According to r²SCAN, the (S_{O}–S_{O}) defect complex in zincite (zinc oxide) (charge +2) has a Bader effective charge of an individual Zn atom at a distance of 2.1 Å from the defect center of 1.14 e, an average partial charge from Bader analysis of 4 zinc atoms 2.8 Å away from the defect center of 1.21 e, an average partial charge from Bader analysis of 2 oxygen atoms 3.0 Å away from the defect center of -1.26 e, an average partial charge from Bader analysis of 2 oxygen atoms 3.1 Å away from the defect center of -1.25 e, an average partial charge from Bader analysis of 2 oxygen atoms 3.6 Å away from the defect center of -1.26 e and a Bader effective charge of an individual O atom at a distance of 3.7 Å from the defect center of -1.26 e.